[r²SCAN] WC-type zirconium monotelluride, -1.5% uniaxial strain parallel to [11-20]: DOS within ~0.2 eV of EF = 0.140 states/eV per atom, energy relative to the unstrained structure = 1.675 meV per atom, uniaxial stress (tension positive) = -1.547 GPa
[LDA (VWN)] BaRh2Sb2 (space group No. 139): DOS within ~0.2 eV of EF = 0.865 states/eV per atom